Task: estimate the DD-r2SCAN result for S_O in baddeleyite (zirconium dioxide) (O site type: 3 × Zr at mean 2.09 Å, spin polarization 0 μB at q = +2 and 1 μB at q = +1) (remark: it has rearranged away from the named sites; a lower electronic state was found; one charge is never the lowest (negative U); the carrier changes its orbital on the way; such barriers missed their lab check, and real ones can be far lower).
Answer: Marcus barrier for electron capture in charge state +2 0.06 eV

Task: estimate the DD-r2SCAN result for V_Al in 2H-aluminum nitride (spin state with total moment 2 μB for defect charge -1 and 1 μB for defect charge -2) (remark: such barriers missed their lab check, and real ones can be far lower).
Answer: Marcus barrier for hole capture in charge state -2 1.42 eV

Q: What does HISS give for Ptᵢ in hexagonal gallium nitride (spin state with total moment 0 μB for defect charge +2 and 1 μB for defect charge +1) (remark: other motions may carry the capture; such barriers missed their lab check, and real ones can be far lower)?
A: The Marcus barrier for electron capture in charge state +2 is 1.11 eV.

Q: What does HISS give for S_O in m-hafnia (at the O site with 3 Hf neighbors (average distance 2.08 Å), spin moment 0 μB in the +6 charge state and 1 μB in the +5 charge state, with the +6 charge state in a metastable structure) (remark: it has rearranged away from the named sites; the same atoms are lower as another defect; one charge is never the lowest (negative U); an unsure charge correction; other motions may carry the capture; one vibration describes it poorly; such barriers missed their lab check, and real ones can be far lower)?
A: The Marcus barrier for electron capture in charge state +6 is 0.43 eV.

Task: estimate the r²SCAN result for Au_Si-C_Si in diamond cubic silicon (Fd3̄m, #227) (spin state with total moment 0 μB for defect charge +1 and 1 μB for defect charge 0) (remark: such barriers missed their lab check, and real ones can be far lower).
Answer: Marcus barrier for electron capture in charge state +1 1.56 eV, classical hole trapping barrier from configuration-coordinate potential energy curves, defect charge 0 before capture 0.01 eV and Marcus barrier for hole capture in charge state 0 0.01 eV

Task: estimate the HISS result for P_C-V_Si in 4H-silicon carbide (Si on h and C on k, m = 0 μB at charge -1, m = 1 μB at charge -2, q = -2 in a metastable configuration) (remark: the same atoms are lower as another defect; a lower electronic state was found; other motions may carry the capture; such barriers missed their lab check, and real ones can be far lower).
Answer: Marcus barrier for hole capture in charge state -2 0.80 eV

Q: What does r²SCAN give for Cᵢ in beta-silicon nitride (spin state with total moment 2 μB for defect charge 0 and 1 μB for defect charge -1) (remark: other motions may carry the capture; the carrier changes its orbital on the way; such barriers missed their lab check, and real ones can be far lower)?
A: The Marcus barrier for electron capture in charge state 0 is 0.61 eV.

Task: estimate the r²SCAN result for Au on Ga's site in InGaZnO4 (P2/m) (with its cations ordered, net spin 1 μB at charge +1 and 0 μB at charge 0) (remark: from an extrapolated curve; such barriers missed their lab check, and real ones can be far lower).
Answer: Marcus barrier for electron capture in charge state +1 0.58 eV and Marcus barrier for hole capture in charge state 0 0.14 eV

Q: What does DD-r2SCAN give for V_O in β-gallium(III) oxide (C2/m, #12) (at the O site with 3 Ga neighbors (average distance 1.87 Å), spin moment 1 μB in the +1 charge state and 0 μB in the 0 charge state, with the +1 charge state in a metastable structure) (remark: one charge is never the lowest (negative U); such barriers missed their lab check, and real ones can be far lower)?
A: The Marcus barrier for electron capture in charge state +1 is 0.30 eV.

Q: What does r²SCAN give for Feᵢ in alpha-quartz silica (P3₂21, #154) (spin state with total moment 4 μB for defect charge +2 and 3 μB for defect charge +1) (remark: the carrier changes its orbital on the way; a real capture probably passes through an excited state; one vibration describes it poorly; such barriers missed their lab check, and real ones can be far lower)?
A: The Marcus barrier for electron capture in charge state +2 is 1.88 eV and the Marcus barrier for hole capture in charge state +1 is 0.50 eV.

Task: estimate the DD-r2SCAN result for Au on Ga's site in zinc-blende GaP (F-43m) (net spin 1 μB at charge -1 and 0 μB at charge -2) (remark: such barriers missed their lab check, and real ones can be far lower).
Answer: Marcus barrier for electron capture in charge state -1 2.25 eV and Marcus barrier for hole capture in charge state -2 1.49 eV

Task: estimate the DD-r2SCAN result for S_Si in zinc-blende Si₀.₅Ge₀.₅ (F4̄3m, #216) (atomically ordered alloy, net magnetization 1 μB/cell (q = +1), 0 μB/cell (q = 0)) (remark: such barriers missed their lab check, and real ones can be far lower).
Answer: Marcus barrier for electron capture in charge state +1 1.08 eV

Task: estimate the HSE06 result for Au_Ge in α-germanium (spin state with total moment 1 μB for defect charge 0 and 0 μB for defect charge -1) (remark: the spin is unsure; other motions may carry the capture; such barriers missed their lab check, and real ones can be far lower).
Answer: Marcus barrier for hole capture in charge state -1 0.11 eV